First-principles data

crystal	space group	case	method	result
B$_{2}$TaNbO$_{8}$	I$\bar{4}$m2	under uniaxial strain of +2% in the [110] direction	LDA	directionally averaged hole effective mass (harmonic mean) 1.825 m0; energy difference ΔE with respect to the unstrained lattice 2.624 meV per atom; axial stress under uniaxial loading (tensile positive) 5.309 GPa
TiTa8AlC6	P-6m2	-	PBEsol	formation energy per atom -0.59 eV/atom